## monoclinic Al$_{7}$BN$_{8}$ (No. 8), Y on the Al site (Y$_\text{Al}$), an ordered alloy, on the 4b site with 4 N neighbours at a mean 1.90 Å
DD-RSH-CAM results
r$_{min}$(Y–N), charge state q = -2: 2.19 Å
distance of the Y atom from the lattice site, charge -2: 0.15 Å